Calculated properties

compound; space group; system; theory; remark; result
W3Ta2Mo7; Immm; -; DFT (r2SCAN); -; "D(E) averaged from about 0.4 eV below to about 0.4 eV above EF 0.458 states/eV per atom; largest normal-mode wavenumber at the simulation cell's Brillouin-zone center 263.8 cm^-1; ΔH_mix relative to WMo3 (Fm-3m) and WTa3 (Fm-3m) -91.53 meV atom⁻¹"
BaRh2GeAs; Fmm2; -; LDA (VWN); -; D(E) averaged from about 0.4 eV below to about 0.4 eV above EF 0.514 states/eV per atom
AgBrCl; P2/m; -; rVV10+SOC; -; D(E) averaged from about 0.4 eV below to about 0.4 eV above EF 0.668 states/eV per atom
TiAl3-type NbGa3; -; -; DFT (LDA); -; D(E) averaged from about 0.4 eV below to about 0.4 eV above EF 0.204 states/eV per atom
ZrTiV10; C2/m; -; DFT (PBEsol); -; D(E) averaged from about 0.4 eV below to about 0.4 eV above EF 1.628 states/eV per atom
Ta4Au; Fmmm; -; AM05; -; D(E) averaged from about 0.4 eV below to about 0.4 eV above EF 0.939 states/eV per atom
CaMo2O5; P21/m; -; SOGGA; -; D(E) averaged from about 0.4 eV below to about 0.4 eV above EF 0.440 states/eV per atom
MgFe2O3; C2/m; at a pressure of 1.5 GPa; AM05; not the ground state; "D(E) averaged from about 0.4 eV below to about 0.4 eV above EF 0.733 states/eV per atom; largest atomic spin magnetic moment 3.356 Bohr magnetons"